[PBEsol on r²SCAN geometries] TiSi2 (Cmcm, orthorhombic), vacancy-mediated migration of Mn, on the Ti site, paired with a V_Ti, axes a < c < b: magnetic moment of Mn (at the transition state) = 0.58 μB
[RPBE on r²SCAN geometries] TiSi (Pnma), Mn on Si's site: magnetic moment of Mn = 1.86 μB